SiI2CH3 adsorbed on Si-terminated ZrSi2(021) (axes c < a < b) | rev-vdW-DF2 | shortest bond from adsorbate Si to surface Si: 2.30 Å | shortest bond from adsorbate I to surface Zr: 3.38 Å | C-H bond length within the adsorbate: 1.10 Å | C-Si bond length within the adsorbate: 1.87 Å | longest Si-I bond length within the adsorbate: 2.56 Å
SiH2F adsorbed on Ni/Si-terminated NiSi(111) | rev-vdW-DF2 | shortest bond from adsorbate Si to surface Si: 2.35 Å | F-Si bond length within the adsorbate: 1.62 Å | Si-H bond length within the adsorbate: 1.49 Å